transition-state theory on r2SCAN+rVV10 (no better than guessing on published processes) run on bare Ru(0001) versus amorphous SiO2 with 4.1 OH per nm², initial uptake of (diisopropylamino)silane after the inhibitor aniline (100 Pa; a layer with a one-molecule gap in each cell wherever it stays), precursor at 10 Pa (remark: this method missed its lab check on sticking probabilities; first steps on ideal surfaces, not a film's selectivity; one patch of a glass that a learned potential made; the reference surface relaxed to a lower form; the slab has a lower form; this approach missed its lab check on selectivity; uptake on Ru(0001) may be too high) finished: log10 uptake rate on Ru(0001) minus log10 uptake rate on SiO₂ at 150 °C = 0.0, log10 uptake rate on Ru(0001) minus log10 uptake rate on SiO₂ at 250 °C = 0.4, log10 uptake rate on Ru(0001) minus log10 uptake rate on SiO₂ at 350 °C = 1.2